r²SCAN+rVV10 gives a surface O atom (bonded to 2 Si, and to Zr of the adsorbate; 1.5 Å below the adsorbate-free surface's top heavy atom; one of 2 alike) beside intact adsorbed ZrCl4 on amorphous SiO2 surface with Si-CH3 species at an areal density of 4.1 nm⁻² (coverage 0.69 per nm²) (remark: one small patch, and a learned potential made the glass; at best metastable, as a reacted form is lower) a shortest bond length O-Si of 1.63 Å, a longest bond length O-Si of 1.66 Å and a bond length O-Zr (to the adsorbate) of 2.39 Å.